Within r²SCAN, Ta₂NbAu (Cmmm) is found to have an EFG asymmetry parameter η at the Ta site of 0.05.
Within r²SCAN, Ag₅Au₂Zn (Pbam) is found to have a principal component of the electric field gradient at the gold site of -4.31 ×10²¹ V/m², an EFG asymmetry parameter η at the Au site of 0.02, a magnitude of the Au quadrupole coupling constant of 57.0 MHz and a highest NQR transition frequency for Au of 28.5 MHz.
Within r2SCAN+rVV10, a rhombohedral perovskite LaCuO₃ (011̄2)/hexagonal Pd₂Ge (101̄0) junction is found to have a separation work of 2.53 J/m², a minimum distance across the interface d_min of 1.79 Å and an interfacial contact potential of 1.61 eV.
Within r2SCAN+rVV10, La₃CoBi (Cmmm) is found to have a worst-axis resistivity scaling figure of merit ρ_0 × λ of 58.5 ×10⁻¹⁶ Ω m².